| formula | symmetry | case | functional | remark | result |
|---|---|---|---|---|---|
| trigonal V2N (divanadium nitride) | P-31m, No. 162 | K solute, rich limits from the elemental reference phases or the onset of spontaneous vacancy formation, neglecting secondary compound phases | r²SCAN | this method missed its lab check | equilibrium activation energy Q for diffusion via V vacancies in the V-rich limit, measured from its lowest-energy site 4.44 eV; equilibrium activation energy Q for diffusion via V vacancies in the N-rich limit, measured from its lowest-energy site 2.80 eV |
| hexagonal VN (vanadium nitride) | P-6m2, No. 187 | Bi solute, rich limits from the elemental reference phases or the onset of spontaneous vacancy formation, neglecting secondary compound phases | RPBE on r2SCAN geometries | the same calculation in r2SCAN missed its lab check; this route is in doubt | equilibrium activation energy Q for diffusion via V vacancies in the V-rich limit, measured from its lowest-energy site 5.84 eV; equilibrium activation energy Q for diffusion via N vacancies in the V-rich limit, measured from its lowest-energy site 5.91 eV; equilibrium activation energy Q for diffusion via V vacancies in the N-rich limit, measured from its lowest-energy site 3.90 eV; N-rich equilibrium activation enthalpy of diffusion via V_N, with its most stable site as the zero of energy 11.75 eV |